{"formula": "orthorhombic magnesium germanium nitride", "xc": "DFT-r2SCAN", "dE_g/dT near 300 K (fixed lattice, r2SCAN phonons) [meV/K]": -0.433}
{"formula": "MgZn2S3", "sg": "Cmc21", "xc": "DFT-r2SCAN", "dE_g/dT near 300 K (fixed lattice, r2SCAN phonons) [meV/K]": -0.569}